First-principles data

- diamond (carbon), Sn_{C}-Mg_{C} complex, charge -1, spin 1/2, about C1 symmetry, nucleus: Mg with 9 C at 1.82 to 2.07 Å and 1 Sn at 2.30 Å, part of the defect, 1.82 Å from the atom with the most spin: HSE06 hybrid DFT (remark: the sign means little, as η is near 1) ²⁵Mg quadrupolar coupling constant C_Q -10.7 MHz, η_Q 0.99
- rutile (titanium dioxide), Mg_{Ti}-Mg_{Ti} complex, charge -1, spin 1/2, about C1 symmetry, nucleus: Mg with 6 O at 1.90 to 2.07 Å, part of the defect, 2.07 Å from the atom with the most spin: HSE06 hybrid DFT (remark: this charge is never the stable one; the sign means little, as η is near 1) ²⁵Mg quadrupolar coupling constant C_Q 4.07 MHz, η_Q 0.98
- α-alumina, Cu_{i}-Mg_{Al} complex, charge -1, spin 1/2, about C3 symmetry, nucleus: Mg with 6 O at 1.91 to 2.20 Å, part of the defect, 2.48 Å from the atom with the most spin: HSE06 hybrid DFT (remark: this charge is never the stable one) ²⁵Mg quadrupolar coupling constant C_Q 13.1 MHz, η_Q 0.00, Voronoi atomic spin population ρ 0.001 electrons
- rock-salt magnesium oxide, v_{Mg}-F_{O} complex, charge +2, spin 3/2, about C2v symmetry, nucleus: Mg with 6 O at 2.00 to 2.25 Å, 2.25 Å from the atom with the most spin, mean of 2 alike: HSE06 hybrid DFT (remark: HSE06, which gave the structure, may spread the hole too far) ²⁵Mg quadrupolar coupling constant C_Q 5.97 MHz, η_Q 0.20, Voronoi atomic spin population ρ 0.006 electrons, l = 0 projected spin population in the atom's PAW sphere -0.002 electrons, integrated d spin density inside the atomic PAW sphere 0.002 electrons
- wurtzite AlN in P63mc, C on N's site next to Mg on Al's site, charge +1, spin 1/2, about C1 symmetry, nucleus: Mg with 3 N at 1.99 to 2.05 Å and 1 C at 2.37 Å, part of the defect, 2.37 Å from the atom with the most spin: PBEsol on HSE06 geometries (remark: this charge is never the stable one) ²⁵Mg quadrupolar coupling constant C_Q 14.9 MHz, Voronoi atomic spin population ρ 0.041 electrons
- monoclinic gallium oxide, Mg_{Ga}-Be_{Ga} complex, charge -1, spin 1/2, on the Ga site with 4 O at a mean 1.84 Å and the Ga site with 6 O at a mean 2.00 Å, about C1 symmetry, nucleus: Mg with 6 O at 2.00 to 2.17 Å, part of the defect, 2.17 Å from the atom with the most spin: PBEsol on HSE06 geometries ²⁵Mg quadrupolar coupling constant C_Q -4.54 MHz, Voronoi atomic spin population ρ -0.004 electrons
- 4H-silicon carbide, Si_{C}-Mg_{Si} complex, 4H polytype, charge +3, spin 1/2, on the quasi-cubic site of C and the quasi-cubic site of Si, about Cs symmetry, nucleus: Mg with 3 C at 2.15 to 2.52 Å and 3 Si at 2.37 to 2.39 Å, part of the defect, 2.37 Å from the atom with the most spin: HSE06 hybrid DFT (remark: the sign means little, as η is near 1) ²⁵Mg quadrupolar coupling constant C_Q -17.1 MHz, η_Q 0.98
- bixbyite indium oxide, Sn_{In}-Mg_{In} complex, charge +1, spin 1/2, on the In site with 6 O at a mean 2.18 Å and the In site with 6 O at a mean 2.19 Å, about C1 symmetry, nucleus: Mg with 6 O at 2.09 to 2.24 Å, part of the defect, 2.09 Å from the atom with the most spin: PBEsol on HSE06 geometries ²⁵Mg quadrupolar coupling constant C_Q 5.27 MHz, Voronoi atomic spin population ρ -0.005 electrons
- wurtzite zinc oxide, Mg_{Zn}-Cu_{Zn} complex, charge 0, spin 1/2, about C1 symmetry, nucleus: Mg with 4 O at 1.95 to 1.97 Å, part of the defect, 3.24 Å from the atom with the most spin: PBEsol on HSE06 geometries ²⁵Mg quadrupolar coupling constant C_Q 1.04 MHz, Voronoi atomic spin population ρ -0.001 electrons
- α-quartz germanium dioxide, Mg_{Ge} center, charge +1, spin 3/2, about C2 symmetry, nucleus: Mg with 4 O at 1.90 to 1.97 Å, part of the defect, 1.97 Å from the atom with the most spin: r2SCAN on HSE06 geometries (remark: a lower, rearranged state exists; the ground state is unsure) ²⁵Mg quadrupolar coupling constant C_Q 7.05 MHz, Voronoi atomic spin population ρ -0.014 electrons
- wurtzite GaN in P63mc, Mg on Ga's site next to Zn on Ga's site, charge -1, spin 1/2, about C1 symmetry, nucleus: Mg with 4 N at 2.01 to 2.10 Å, part of the defect, 2.1 Å from the atom with the most spin: PBEsol on HSE06 geometries ²⁵Mg quadrupolar coupling constant C_Q 5.55 MHz, Voronoi atomic spin population ρ 0.010 electrons
- BN in F-43m, Mg on B's site next to Mg on B's site, charge -1, spin 1/2, about C2v symmetry, nucleus: Mg with 4 N at 1.82 to 1.86 Å, part of the defect, 1.86 Å from the atom with the most spin, mean of 2 alike: PBEsol on HSE06 geometries ²⁵Mg quadrupolar coupling constant C_Q 15.1 MHz, Voronoi atomic spin population ρ 0.016 electrons
- HfZrO4 (HZO) in Pc, Mg_{Hf}-C_{O} complex, polar orthorhombic phase, Hf and Zr in alternate (001) planes, charge +1, spin 1/2, on the O site with 2 Hf and 1 Zr at a mean 2.11 Å, about C1 symmetry, nucleus: Mg with 6 O at 1.95 to 2.31 Å and 1 C at 2.23 Å, part of the defect, 2.23 Å from the atom with the most spin: DD-PBE0 on HSE06 geometries (remark: this charge is never the stable one) ²⁵Mg quadrupolar coupling constant C_Q -8.57 MHz, Voronoi atomic spin population ρ 0.019 electrons